We ran r2SCAN+rVV10 on a-S-Ge-As (21 at.% Ge and 20 at.% As, balance S) (remark: a learned potential made the glass) and found that its ⟨Z*⟩ of As is 1.19 e, its ⟨Z*⟩ of Ge is 2.57 e and its ⟨Z*⟩ of S is -1.33 e. When amorphous Si91Sr9 oxynitride with 67% N is calculated with r2SCAN+rVV10 (remark: a learned potential made the glass; this method failed its lab check; its conductivities tend to be low), the Allen-Feldman thermal conductivity at 600 K is 1.36 W/(m·K).